## Fe6GaIn in P4/mmm
hybrid DFT (HSE06) results
remark: doubtful: it relaxed to a cell whose proportions differ from the given one's by over 8%
density of states within about 0.2 eV of the Fermi level: 0.325 states/eV per atom
spin polarisation near the Fermi level: -33.53 %
shear modulus (Hill average): 51.04 GPa
Young's modulus (Hill average): 134.0 GPa
elastic constant C11: 172.2 GPa
elastic constant C12: 75.12 GPa

## TiN in P63/mmc, at 1.5 GPa
hybrid DFT (HSE06) results
density of states within about 0.2 eV of the Fermi level: 0.224 states/eV per atom

## Nb2Mo5 in R-3m
MS0 results
density of states within about 0.2 eV of the Fermi level: 0.479 states/eV per atom

## KRhF6 in R-3, +1% (10-10) biaxial strain
DFT (LDA) results
density of states within about 0.2 eV of the Fermi level: 0.787 states/eV per atom
spin polarisation near the Fermi level: -99.49 %
largest spin moment on one atom: 1.103 μB

## Sc3O in P6322, +1.5% biaxial strain in the (0001) plane
DFT (LDA) results
density of states within about 0.2 eV of the Fermi level: 1.463 states/eV per atom

## CaVMnP2 in I-4m2
DFT (r2SCAN) results
remark: doubtful
density of states within about 0.2 eV of the Fermi level: 0.365 states/eV per atom
spin polarisation near the Fermi level: -68.12 %
shear modulus (Hill average): 29.08 GPa
Young's modulus (Hill average): 74.85 GPa
elastic constant C11: 127.5 GPa
elastic constant C12: 44.36 GPa

## Mg7Tl in P-6m2
PBEsol+D3 results
density of states within about 0.2 eV of the Fermi level: 0.406 states/eV per atom

## VRuCoAl in P4mm
mBEEF results
density of states within about 0.2 eV of the Fermi level: 0.481 states/eV per atom
mean Fermi velocity: 1.984 10⁵ m/s
spin polarisation near the Fermi level: 85.01 %
largest spin moment on one atom: 1.068 μB

## LaNi4Sb2 in R-3m
hybrid DFT (HSE06) results
density of states within about 0.2 eV of the Fermi level: 0.454 states/eV per atom

## TiMoMn4 in F-43m
v2-sregTM results
remark: doubtful: the average over energy may be far from the value at the Fermi level itself, and can even change the other way
density of states within about 0.2 eV of the Fermi level: 1.519 states/eV per atom

## YAlCu2O2Se2 in P4mm, cell parameters taken from YScCu2O2Se2
DFT-PBEsol results
density of states within about 0.2 eV of the Fermi level: 0.083 states/eV per atom

## Na4Si3Ge in Pmm2
WC results
density of states within about 0.2 eV of the Fermi level: 0.262 states/eV per atom

## NbSn2Se6 in C2/m
rev-vdW-DF2 results
density of states within about 0.2 eV of the Fermi level: 0.283 states/eV per atom

## CuInSb in I4mm
hybrid DFT (HSE06) results
density of states within about 0.2 eV of the Fermi level: 0.321 states/eV per atom

## Hf3Zr3CoBi2 in P-62m, +1% biaxial (0001) strain at constant perpendicular cell length
MGGAC results
density of states within about 0.2 eV of the Fermi level: 0.630 states/eV per atom

## Cu2ZnO3 in P-3m1
DFT (r2SCAN) results
density of states within about 0.2 eV of the Fermi level: 0.709 states/eV per atom